Computed values

With r2SCAN, we obtain for ordered YScSe1.5S0.5 (Pm) (-3% biaxial strain in the (001) plane, other dimensions held) (remark: without LO-TO splitting) a highest optical phonon frequency at Γ of 352 cm-1.

Calculations on TaMoAs2 (Imm2) (+2% biaxial strain in the (100) plane, other dimensions held) with rSCAN yield a DOS near EF (about ±0.2 eV) of 0.361 states/eV per atom, a Fermi-surface average of vF of 4.597 10⁵ m/s, an E(ε) − E(0) of 16.78 meV/atom and a mean in-plane stress σ∥ (positive = tensile) of 7.810 GPa.

With r2SCAN, we obtain for Cs2GeCl5I (I4mm) (remark: without LO-TO splitting) a highest optical phonon frequency at Γ of 298 cm-1.

With HSE06, we obtain for KLi2F3 (I4/mmm) (remark: without LO-TO splitting) a highest optical phonon frequency at Γ of 479 cm-1.

Calculations on rubidium tellurite (P321) (-1.5% biaxial strain in the (0001) plane) with PET-OMAD-S (machine-learned potential) yield a minimum optical phonon frequency ω_min at the Γ point (imaginary modes negative) of 56.65 cm-1.

With WC, we obtain for Au2GaSb (R3m) a DOS near EF (about ±0.2 eV) of 0.358 states/eV per atom and a Fermi-surface average of vF of 10.19 10⁵ m/s.

With MACE-MPA-0 (machine-learned potential), we obtain for ordered PbSe0.25Te0.75 (Pmmm) an enthalpy of formation of -0.5 eV per atom.

With SevenNet-l3i5 (machine-learned potential), we obtain for NiPtAl2 (P4/mmm) (+0.8% uniaxial strain along [001]) (remark: doubtful: it relaxed to a cell whose proportions differ from the given one's by over 8%; without LO-TO splitting) a highest optical phonon frequency at Γ of 338 cm-1.